Calculated properties

According to r²SCAN on r²SCAN+rVV10 geometries, the 8-cation-layer free-standing (100) slab of NaCl-type MgO (Fm-3m) (cell: 2×2, cell area: 35 Å², HF uptake: 4 per face per cell) (remark: not checked against measurements; sensitive to the arrangement of H) has an absolute vacuum-level difference between the two surfaces of 0.00 eV.
At the LDA on r²SCAN+rVV10 geometries level, a substrate-free (100) slab of 6 cation planes cut from body-centered tetragonal ZnO (space group P42/mnm) (5.5 × 5.5 × 3.3 Å cell setting, 2×1 lateral supercell, uptake of 4 H₂O per 36 Å² of each surface) (remark: not checked against measurements; some molecules are loosely bound and turn easily; sensitive to the arrangement of H) shows an absolute vacuum-level difference between the two surfaces of 0.00 eV.
According to LDA on r²SCAN+rVV10 geometries, a free-standing brookite TiO₂ nanosheet with (010) faces and 6 cation layers (Miller indices referred to a 9.2 × 5.4 × 5.1 Å cell, 2 H₂O adsorbed per 47 Å² surface cell on each side) (remark: not checked against measurements; sensitive to the arrangement of H) has an absolute vacuum-level difference between the two surfaces of 0.00 eV.
According to r²SCAN+rVV10, a P-3m1 hexagonal La₂O₃ (0001) film, free-standing, 4 cation layers (3.9 × 3.9 × 6.1 Å cell setting, 2×2 lateral supercell, uptake of 1 NH₃ per 53 Å² of each surface) (remark: not checked against measurements; sensitive to the arrangement of H) has an absolute vacuum-level difference between the two surfaces of 0.00 eV and an ionization energy shift with respect to the bare film (referenced to the bulk band edge, average of both faces) of -1.10 eV.
At the r²SCAN on r²SCAN+rVV10 geometries level, a slab model of the tetragonal Hf₀.₅Zr₀.₅O₂ (101) surface (P42/nmc, free-standing, 5 cation layers) (indexed with a = 3.6 Å, b = 3.6 Å, c = 5.2 Å, alternating Hf/Zr layers, coverage of 3 H₂O per 45 Å² surface cell on each side) (remark: not checked against measurements; it may have no barrier to the lower form; sensitive to the arrangement of H; only metastable) shows an absolute vacuum-level difference between the two surfaces of 0.07 eV.
At the r²SCAN on r²SCAN+rVV10 geometries level, a substrate-free (100) slab of 6 cation planes cut from body-centered tetragonal AlN (space group P42/mnm) (5.3 × 5.3 × 3.1 Å cell setting, 2×1 lateral supercell, uptake of 2 HF per 33 Å² of each surface) (remark: not checked against measurements; sensitive to the arrangement of H) shows an absolute vacuum-level difference between the two surfaces of 0.00 eV.
At the LDA on r²SCAN+rVV10 geometries level, an isolated slab with 8 metal-atom layers built from bulk antipolar Pbca ZrO₂ in the (210) orientation (Miller indices referred to a 10.1 × 5.3 × 5.1 Å cell, 6 H₂O adsorbed per 74 Å² surface cell on each side) (remark: not checked against measurements; sensitive to the arrangement of H) shows an absolute vacuum-level difference between the two surfaces of 0.00 eV.
According to r²SCAN on r²SCAN+rVV10 geometries, an unsupported (010) nanosheet comprising 6 cationic layers of orthorhombic Pbcn-HfO₂ (Miller indices referred to a 4.9 × 5.7 × 5.2 Å cell, 2 H₂O adsorbed per 25 Å² surface cell on each side) (remark: not checked against measurements; it may have no barrier to the lower form; sensitive to the arrangement of H; only metastable) has an absolute vacuum-level difference between the two surfaces of 0.03 eV.